Computed values

* HfO<sub>6</sub>Ti<sub>2</sub> (space group C2/m, no. 12): SevenNet-l3i5 (machine-learned potential) volume 11.6 Å^3/atom
* Cs<sub>2</sub>I<sub>6</sub>LiY (space group Fm-3m, no. 225): PBEsol electron band mass 0.82 m₀
* Al<sub>4</sub>As<sub>3</sub>N (space group Pm-3m, no. 221): MS-B86bl density of states within about 0.2 eV of the Fermi energy 0.352 states/eV per atom
* Au<sub>2</sub>BRh<sub>4</sub>Sc<sub>2</sub> (space group I4/mmm, no. 139): PBEsol C<sub>33</sub> 297.1 GPa, C<sub>44</sub> 63.50 GPa, ν<sub>H</sub> 0.332, longitudinal sound velocity v<sub>l</sub> (polycrystalline) 5.093 km/s, shear sound speed (polycrystalline) 2.552 km/s, elastic Debye temperature θ<sub>D</sub> 348.8 K
* Sc5Ir6Al (space group Immm): PBEsol elastic Debye temperature θ<sub>D</sub> 353.6 K
* P<sub>2</sub>Se<sub>3</sub> (space group P-3m1, no. 164), at the lattice parameters of As<sub>2</sub>Se<sub>3</sub>: rev-vdW-DF2 incompressibility 17 GPa
* C<sub>18</sub>H<sub>10</sub>I<sub>2</sub>O<sub>2</sub>S<sub>2</sub> (space group P2<sub>1</sub>/c, no. 14): r²SCAN+D3(BJ) average distance from the I site to its first coordination shell 2.088 angstrom
* BeHg<sub>2</sub>Te<sub>3</sub> (space group P-3m1, no. 164): HSE06 volume 24.9 Å^3/atom
* C<sub>5</sub>Sn<sub>4</sub>W (space group P3m1, no. 156): BEEF-vdW density of states within about 0.2 eV of the Fermi energy 0.278 states/eV per atom
* RbNa2P (space group Pmmn): SCAN+rVV10 (remark: doubtful) orientationally averaged effective hole mass (harmonic average) 1.327 m₀
* FeSi (space group P2<sub>1</sub>/c, no. 14), +0.8% uniaxial deformation along [100]: vdW-DF2 magnetization M 0.42 μB/atom; vs experimental value: unstrained FeSi (phase not stated): saturation moment per atom = 0.1 μB (5 K, disordered alloy, per Fe atom, magnetisation measurements)
* CoNi2Al8 (space group P-1), on the lattice of CoNi2Sn8: MACE-MPA-0 (machine-learned potential) incompressibility 13 GPa
* Al<sub>3</sub>CoCu<sub>8</sub>Ti<sub>4</sub> (space group P4/mmm, no. 123), at 8 gigapascals: LDA magnetization M 0.08 μB/atom
* Pt5Si2 (space group C2/c): r2SCAN density 16.15 g/cc, average nearest-neighbor distance ⟨d<sub>NN</sub>⟩ 2.402 angstrom, a-axis length 13.38 angstrom, b-axis length 6.071 angstrom, cell length c 5.390 angstrom, angle β between the conventional lattice vectors a and c 104.4 °
* F<sub>6</sub>GaW (space group F-43m, no. 216): SOGGA density of states within about 0.2 eV of the Fermi energy 1.756 states/eV per atom
* Sr2SnS3 (space group C2/m): B3LYP calculated band gap E<sub>g</sub> 3.24 eV